When a Zn atom (neighbours O at 1.91, 2.06 and 2.18 Å; H at 1.66 Å; nearest metal Zn at 2.74 Å; 1.61 Å from the defect) at an O vacancy holding one H (charge +1; as H on metal; the missing O was bonded to 2 Ga and 2 Zn; nearest metals Zn at 1.6 Å, Zn at 2.2 Å, Ga at 2.3 Å, Ga at 2.6 Å and Ga at 3.5 Å) in a-InGaZnO4 (cooling rate 3 K/ps) is calculated with r²SCAN (remark: not checked against measurements; a learned potential made the glass; without the cell's charged background, about 0.2 eV higher per unit of positive charge; with the core hole its sign may differ), the initial-state Zn 1s core-level shift (CLS) from the mean Zn binding energy in the defect-free film is 0.90 eV and the initial-state ΔBE(Zn 1s) vs. the same atom without the defect is 0.62 eV.
When a Zn atom (bonded to 4 O; 3.56 Å from the defect) at an O vacancy holding two H (charge 0; as two H on metals; the missing O was bonded to 2 Ga and 1 Zn; nearest metals Ga at 1.9 Å, Ga at 2.0 Å, Zn at 2.2 Å, Ga at 3.1 Å and Ga at 3.2 Å) in amorphous InGaZnO_x (In/Ga/Zn molar ratio 1/3/2) is calculated with r²SCAN (remark: not checked against measurements; a learned potential made the glass; with the core hole its sign may differ), the initial-state Zn 1s core-level shift (CLS) from the mean Zn binding energy in the defect-free film is 0.17 eV and the initial-state ΔBE(Zn 1s) vs. the same atom without the defect is -0.18 eV.
When a Zn atom (neighbours O at 1.92, 1.97, 2.10 and 2.35 Å; H at 1.64 Å; nearest metal Zn at 2.78 Å; 1.64 Å from the defect) at an O vacancy holding two H (charge 0; as two H on metals; the missing O was bonded to 1 In and 3 Zn; nearest metals Zn at 1.9 Å, Zn at 1.9 Å, In at 2.1 Å, Zn at 2.2 Å and In at 3.6 Å) in amorphous In-Ga-Zn oxide (In:Ga:Zn = 5:1:6) is calculated with r²SCAN (remark: not checked against measurements; a learned potential made the glass; with the core hole its sign may differ), the initial-state Zn 1s core-level shift (CLS) from the mean Zn binding energy in the defect-free film is 0.29 eV and the initial-state ΔBE(Zn 1s) vs. the same atom without the defect is 0.64 eV.
We ran r²SCAN on a Zn atom (bonded to 4 O; 3.03 Å from the defect) (the higher in shift of 2 such) at interstitial H (charge -1; as H on metal; nearest metals Ga at 1.6 Å, Zn at 2.6 Å, Zn at 2.9 Å, Zn at 3.0 Å and Zn at 3.0 Å) in amorphous In-Ga-Zn oxide (In:Ga:Zn = 1:1:4) (remark: not checked against measurements; a learned potential made the glass; usually not the lowest form at this charge; without the cell's charged background, about 0.2 eV higher per unit of positive charge; with the core hole its sign may differ) and found that its initial-state Zn 1s core-level shift (CLS) from the mean Zn binding energy in the defect-free film is -0.05 eV and its initial-state ΔBE(Zn 1s) vs. the same atom without the defect is 0.09 eV.
When a Zn atom (bonded to 4 O; 2.26 Å from the defect) at interstitial H (charge +1; as a hydroxyl; nearest metals Zn at 2.3 Å, Zn at 2.5 Å, Zn at 2.5 Å, In at 2.6 Å and In at 2.7 Å) in amorphous InGaZnO_x (In/Ga/Zn molar ratio 3/1/2) is calculated with r²SCAN (remark: not checked against measurements; a learned potential made the glass; without the cell's charged background, about 0.2 eV higher per unit of positive charge; with the core hole its sign may differ), the initial-state Zn 1s core-level shift (CLS) from the mean Zn binding energy in the defect-free film is 0.32 eV and the initial-state ΔBE(Zn 1s) vs. the same atom without the defect is -0.11 eV.
We ran r²SCAN on a Zn atom (bonded to 4 O; 3.53 Å from the defect) at interstitial H (charge -1; as H on metal; nearest metals Zn at 1.7 Å, In at 1.9 Å, Ga at 2.9 Å, Zn at 3.4 Å and Zn at 3.5 Å) in amorphous InGaZnO_x (In/Ga/Zn molar ratio 1/1/2) (remark: not checked against measurements; a learned potential made the glass; usually not the lowest form at this charge; without the cell's charged background, about 0.2 eV higher per unit of positive charge; with the core hole its sign may differ) and found that its initial-state Zn 1s core-level shift (CLS) from the mean Zn binding energy in the defect-free film is -0.02 eV and its initial-state ΔBE(Zn 1s) vs. the same atom without the defect is 0.31 eV.
We ran r²SCAN on a Zn atom (bonded to 4 O and 1 H; to 4 O without the defect; 2.19 Å from the defect) at an O vacancy holding two H (charge +2; as one H on metal and a hydroxyl; the missing O was bonded to 2 In, 1 Ga and 1 Zn; nearest metals Ga at 1.9 Å, Zn at 2.4 Å, In at 2.7 Å, In at 3.0 Å and In at 3.7 Å) in amorphous In-Ga-Zn oxide (In:Ga:Zn = 3:2:1) (remark: not checked against measurements; a learned potential made the glass; without the cell's charged background, about 0.2 eV higher per unit of positive charge; with the core hole its sign may differ) and found that its initial-state Zn 1s core-level shift (CLS) from the mean Zn binding energy in the defect-free film is 0.82 eV and its initial-state ΔBE(Zn 1s) vs. the same atom without the defect is 0.57 eV.
We ran r²SCAN on a Zn atom (bonded to 5 O; to 4 O without the defect; 2.72 Å from the defect) at interstitial H (charge +1; as a hydroxyl; nearest metals Ga at 2.5 Å, In at 2.5 Å, In at 2.5 Å, Zn at 2.7 Å and In at 3.3 Å) in amorphous InGaZnO_x (In/Ga/Zn molar ratio 4/1/1) (remark: not checked against measurements; a learned potential made the glass; without the cell's charged background, about 0.2 eV higher per unit of positive charge; with the core hole its sign may differ) and found that its initial-state Zn 1s core-level shift (CLS) from the mean Zn binding energy in the defect-free film is 0.41 eV and its initial-state ΔBE(Zn 1s) vs. the same atom without the defect is 0.24 eV.
We ran r²SCAN on a Zn atom (bonded to 4 O; 3.55 Å from the defect) at an O vacancy holding one H (charge +1; as H on metal; the missing O was bonded to 1 In and 3 Zn; nearest metals Zn at 1.9 Å, Zn at 2.0 Å, In at 2.3 Å, Zn at 2.4 Å and Zn at 3.1 Å) in amorphous In-Zn-O with In:Zn = 1:3 (remark: not checked against measurements; a learned potential made the glass; without the cell's charged background, about 0.2 eV higher per unit of positive charge; with the core hole its sign may differ) and found that its initial-state Zn 1s core-level shift (CLS) from the mean Zn binding energy in the defect-free film is -0.13 eV and its initial-state ΔBE(Zn 1s) vs. the same atom without the defect is 0.10 eV.
We ran r²SCAN on a Zn atom (bonded to 3 O; to 4 O without the defect; 2.45 Å from the defect) at an O vacancy (charge 0; the missing O was bonded to 1 In, 1 Ga and 1 Zn; nearest metals Ga at 1.7 Å, In at 1.8 Å, Zn at 2.5 Å, Zn at 3.3 Å and Zn at 3.5 Å) in amorphous InGaZnO_x (In/Ga/Zn molar ratio 1/3/6) (remark: not checked against measurements; a learned potential made the glass; with the core hole its sign may differ) and found that its initial-state Zn 1s core-level shift (CLS) from the mean Zn binding energy in the defect-free film is 0.97 eV and its initial-state ΔBE(Zn 1s) vs. the same atom without the defect is 0.88 eV.
When a Zn atom (bonded to 4 O; 3.42 Å from the defect) at an O vacancy (charge 0; the missing O was bonded to 3 In; nearest metals In at 1.4 Å, In at 2.1 Å, In at 2.4 Å, In at 3.3 Å and In at 3.3 Å) in amorphous In-Zn-O with In:Zn = 2:1 is calculated with r²SCAN (remark: not checked against measurements; a learned potential made the glass; with the core hole its sign may differ), the initial-state Zn 1s core-level shift (CLS) from the mean Zn binding energy in the defect-free film is -0.15 eV and the initial-state ΔBE(Zn 1s) vs. the same atom without the defect is -0.01 eV.
We ran r²SCAN on a Zn atom (with a share of the trapped electrons; neighbours O at 1.88 and 2.07 Å; nearest metal Zn at 2.54 Å; 4.51 Å from the defect) at interstitial H (charge -1; as a hydroxyl; nearest metals Zn at 2.4 Å, Zn at 2.4 Å, Zn at 2.6 Å, Zn at 2.6 Å and Zn at 3.3 Å) in amorphous Ga-Zn-O with Ga:Zn = 1:5 (remark: not checked against measurements; a learned potential made the glass; it may ionize in a larger cell; metals trap two of the electrons, and in HSE06 such forms are almost never as stable as charge +1; includes a lasting rearrangement of the glass; without the cell's charged background, about 0.2 eV higher per unit of positive charge; with the core hole its sign may differ) and found that its initial-state Zn 1s core-level shift (CLS) from the mean Zn binding energy in the defect-free film is 0.96 eV and its initial-state ΔBE(Zn 1s) vs. the same atom without the defect is -0.07 eV.
We ran r²SCAN on a Zn atom (bonded to 4 O; 3.96 Å from the defect) at an O vacancy holding one H (charge +1; as H on metal; the missing O was bonded to 1 Ga and 3 Zn; nearest metals Zn at 1.7 Å, Zn at 1.8 Å, Zn at 2.6 Å, Ga at 3.2 Å and Ga at 3.2 Å) in amorphous Ga-Zn oxide (Ga:Zn = 1:1) (remark: not checked against measurements; a learned potential made the glass; includes a lasting rearrangement of the glass; without the cell's charged background, about 0.2 eV higher per unit of positive charge; with the core hole its sign may differ) and found that its initial-state Zn 1s core-level shift (CLS) from the mean Zn binding energy in the defect-free film is -0.25 eV and its initial-state ΔBE(Zn 1s) vs. the same atom without the defect is -0.07 eV.
When a Zn atom (bonded to 4 O; 2.49 Å from the defect) at interstitial H (charge -1; as a hydroxyl; nearest metals Zn at 2.5 Å, Zn at 2.7 Å, Zn at 2.8 Å, Ga at 2.9 Å and Ga at 3.0 Å) in amorphous Ga-Zn-O with Ga:Zn = 1:2 is calculated with r²SCAN (remark: not checked against measurements; a learned potential made the glass; it may ionize in a larger cell; metals trap two of the electrons, and in HSE06 such forms are almost never as stable as charge +1; without the cell's charged background, about 0.2 eV higher per unit of positive charge; with the core hole its sign may differ), the initial-state Zn 1s core-level shift (CLS) from the mean Zn binding energy in the defect-free film is -0.17 eV and the initial-state ΔBE(Zn 1s) vs. the same atom without the defect is -0.14 eV.
We ran r²SCAN on a Zn atom (bonded to 4 O; 3.76 Å from the defect) at an O vacancy (charge +2; the missing O was bonded to 2 In and 1 Zn; nearest metals In at 2.6 Å, In at 2.6 Å, Zn at 2.9 Å, Ga at 3.1 Å and In at 3.5 Å) in amorphous In-Ga-Zn oxide (In:Ga:Zn = 3:1:1) (remark: not checked against measurements; a learned potential made the glass; includes a lasting rearrangement of the glass; without the cell's charged background, about 0.2 eV higher per unit of positive charge; with the core hole its sign may differ) and found that its initial-state Zn 1s core-level shift (CLS) from the mean Zn binding energy in the defect-free film is -0.06 eV and its initial-state ΔBE(Zn 1s) vs. the same atom without the defect is 0.03 eV.
When a Zn atom (bonded to 3 O and 1 H; to 4 O without the defect; 1.96 Å from the defect) at an O vacancy holding one H (charge +1; as H on metal; the missing O was bonded to 1 In, 1 Ga and 2 Zn; nearest metals Ga at 1.7 Å, Zn at 2.1 Å, In at 2.5 Å, Zn at 2.8 Å and Zn at 3.5 Å) in amorphous InGaZnO_x (In/Ga/Zn molar ratio 4/2/3) is calculated with r²SCAN (remark: not checked against measurements; a learned potential made the glass; without the cell's charged background, about 0.2 eV higher per unit of positive charge; with the core hole its sign may differ), the initial-state Zn 1s core-level shift (CLS) from the mean Zn binding energy in the defect-free film is 1.12 eV and the initial-state ΔBE(Zn 1s) vs. the same atom without the defect is 0.59 eV.
When a Zn atom (neighbours O at 1.87, 1.92, 2.08 and 2.44 Å; nearest metal Ga at 3.10 Å; 2.49 Å from the defect) at an O vacancy (charge +2; the missing O was bonded to 1 In, 2 Ga and 1 Zn; nearest metals Ga at 2.4 Å, Zn at 2.5 Å, In at 2.5 Å, Ga at 2.8 Å and Ga at 3.6 Å) in amorphous InGaZnO_x (In/Ga/Zn molar ratio 1/2/1) is calculated with r²SCAN (remark: not checked against measurements; a learned potential made the glass; without the cell's charged background, about 0.2 eV higher per unit of positive charge; with the core hole its sign may differ), the initial-state Zn 1s core-level shift (CLS) from the mean Zn binding energy in the defect-free film is 0.75 eV and the initial-state ΔBE(Zn 1s) vs. the same atom without the defect is 0.87 eV.
We ran r²SCAN on a Zn atom (bonded to 4 O; to 5 O without the defect; 2.43 Å from the defect) at interstitial H (charge +1; as a hydroxyl; nearest metals Zn at 2.2 Å, Zn at 2.4 Å, Zn at 2.5 Å, Ga at 2.7 Å and Zn at 2.9 Å) in amorphous Ga-Zn-O with Ga:Zn = 2:1 (remark: not checked against measurements; a learned potential made the glass; without the cell's charged background, about 0.2 eV higher per unit of positive charge; with the core hole its sign may differ) and found that its initial-state Zn 1s core-level shift (CLS) from the mean Zn binding energy in the defect-free film is 0.16 eV and its initial-state ΔBE(Zn 1s) vs. the same atom without the defect is 0.59 eV.
When a Zn atom (neighbours O at 1.99, 2.03, 2.05, 2.09 and 2.44 Å; nearest metal Zn at 2.97 Å) in amorphous In-Ga-Zn oxide (In:Ga:Zn = 2:2:1) (defect-free, quenched sample 6) is calculated with r²SCAN (remark: not checked against measurements; a learned potential made the glass), the initial-state Zn 1s core-level shift (CLS) from the mean Zn binding energy in the defect-free film is 0.11 eV.
We ran r²SCAN on a Zn atom (bonded to 4 O; 3.25 Å from the defect) at an O vacancy (charge +2; the missing O was bonded to 4 In; nearest metals In at 2.3 Å, In at 2.5 Å, In at 2.6 Å, In at 2.7 Å and Zn at 3.2 Å) in amorphous In-Zn-O with In:Zn = 5:1 (remark: not checked against measurements; a learned potential made the glass; without the cell's charged background, about 0.2 eV higher per unit of positive charge; with the core hole its sign may differ) and found that its initial-state Zn 1s core-level shift (CLS) from the mean Zn binding energy in the defect-free film is 0.10 eV and its initial-state ΔBE(Zn 1s) vs. the same atom without the defect is -0.16 eV.
We ran r²SCAN on a Zn atom (bonded to 4 O; 3.45 Å from the defect) at interstitial H (charge +1; as a hydroxyl; nearest metals Zn at 2.4 Å, Zn at 2.6 Å, Zn at 2.6 Å, In at 2.7 Å and In at 2.8 Å) in amorphous In-Zn-O with In:Zn = 1:2 (remark: not checked against measurements; a learned potential made the glass; without the cell's charged background, about 0.2 eV higher per unit of positive charge; with the core hole its sign may differ) and found that its initial-state Zn 1s core-level shift (CLS) from the mean Zn binding energy in the defect-free film is 0.06 eV and its initial-state ΔBE(Zn 1s) vs. the same atom without the defect is 0.09 eV.
When a Zn atom (bonded to 4 O; 3.92 Å from the defect) at interstitial H (charge -1; as H on metal; nearest metals In at 1.8 Å, In at 2.1 Å, Ga at 2.9 Å, In at 3.6 Å and In at 3.7 Å) in amorphous InGaZnO_x (In/Ga/Zn molar ratio 10/1/1) is calculated with r²SCAN (remark: not checked against measurements; a learned potential made the glass; usually not the lowest form at this charge; without the cell's charged background, about 0.2 eV higher per unit of positive charge; with the core hole its sign may differ), the initial-state Zn 1s core-level shift (CLS) from the mean Zn binding energy in the defect-free film is -0.04 eV and the initial-state ΔBE(Zn 1s) vs. the same atom without the defect is -0.04 eV.
When a Zn atom (bonded to 4 O; 2.42 Å from the defect) at interstitial H (charge -1; as H on metal; nearest metals Zn at 1.6 Å, In at 1.9 Å, Zn at 2.4 Å, Zn at 2.7 Å and In at 2.8 Å) in amorphous In-Zn-O with In:Zn = 1:1 is calculated with r²SCAN (remark: not checked against measurements; a learned potential made the glass; usually not the lowest form at this charge; without the cell's charged background, about 0.2 eV higher per unit of positive charge; with the core hole its sign may differ), the initial-state Zn 1s core-level shift (CLS) from the mean Zn binding energy in the defect-free film is -0.61 eV and the initial-state ΔBE(Zn 1s) vs. the same atom without the defect is -0.09 eV.
When a Zn atom (bonded to 4 O; 3.61 Å from the defect) at interstitial H (charge -1; as H on metal; nearest metals Zn at 1.6 Å, Zn at 1.7 Å, Zn at 2.7 Å, Zn at 2.8 Å and In at 2.8 Å) in amorphous In-Zn oxide (In:Zn = 1:5) is calculated with r²SCAN (remark: not checked against measurements; a learned potential made the glass; usually not the lowest form at this charge; without the cell's charged background, about 0.2 eV higher per unit of positive charge; with the core hole its sign may differ), the initial-state Zn 1s core-level shift (CLS) from the mean Zn binding energy in the defect-free film is 0.26 eV and the initial-state ΔBE(Zn 1s) vs. the same atom without the defect is 0.00 eV.